r²SCAN run on Rh₄Pt in #87, neutral rhodium vacancy, 30-site supercell finished: near-Fermi-level density of states (DOS, window half-width ≈ 0.4 eV) = 1.391 states/eV per atom
r²SCAN run on LaPtGeSi in P21/m finished: near-Fermi-level density of states (DOS, window half-width ≈ 0.4 eV) = 0.342 states/eV per atom
GGA-PBEsol run on Sc₅Si₃ in #193, tantalum dopant on a scandium site (8-fold site), 1/30 substitution finished: near-Fermi-level density of states (DOS, window half-width ≈ 0.4 eV) = 0.715 states/eV per atom
HSE run on PdSe in #160 finished: near-Fermi-level density of states (DOS, window half-width ≈ 0.4 eV) = 0.353 states/eV per atom
HSE run on Ti₃Te in #223 finished: near-Fermi-level density of states (DOS, window half-width ≈ 0.4 eV) = 1.054 states/eV per atom
HSE run on MoWRh4 in P-1 finished: near-Fermi-level density of states (DOS, window half-width ≈ 0.4 eV) = 0.538 states/eV per atom
TPSS run on Sr2SnBiO6 in Fm-3m finished: near-Fermi-level density of states (DOS, window half-width ≈ 0.4 eV) = 0.107 states/eV per atom
HSE run on NbRu₆Al₅ in #12 finished: near-Fermi-level density of states (DOS, window half-width ≈ 0.4 eV) = 0.466 states/eV per atom
optPBE-vdW run on Y₂PoTe in #123 finished: near-Fermi-level density of states (DOS, window half-width ≈ 0.4 eV) = 0.636 states/eV per atom, ΔE_mix vs. Fm3̄m YPo and Fm3̄m YTe = 9.163 meV atom⁻¹
r²SCAN run on cubic TiAl₃, tungsten dopant on a titanium site, dopant: W, 25% finished: near-Fermi-level density of states (DOS, window half-width ≈ 0.4 eV) = 0.584 states/eV per atom
HSE run on rhombohedral LaCuO₃, calcium dopant on a lanthanum site, 1/8 substitution finished: near-Fermi-level density of states (DOS, window half-width ≈ 0.4 eV) = 0.156 states/eV per atom
GGA-PBEsol run on Pt₂PdCu₃ in #123 finished: near-Fermi-level density of states (DOS, window half-width ≈ 0.4 eV) = 1.060 states/eV per atom
GGA-PBEsol run on SrAg₂Al₂ in #67, cadmium dopant on an aluminum site (4-fold site), 1/12 substitution finished: near-Fermi-level density of states (DOS, window half-width ≈ 0.4 eV) = 0.504 states/eV per atom
GGA-PBEsol run on Ta₃NbCo₄P₄ in #6 finished: near-Fermi-level density of states (DOS, window half-width ≈ 0.4 eV) = 0.678 states/eV per atom, ΔE_mix vs. Pnma TaCoP and Pnma NbCoP = -1.356 meV atom⁻¹
vdW-DF2 run on NiAs-type PtSn finished: near-Fermi-level density of states (DOS, window half-width ≈ 0.4 eV) = 0.463 states/eV per atom
r²SCAN run on YbCoIn₅ in #123 (remark: doubtful: the average over energy may be far from the value at the Fermi level itself, and can even change the other way) finished: near-Fermi-level density of states (DOS, window half-width ≈ 0.4 eV) = 1.403 states/eV per atom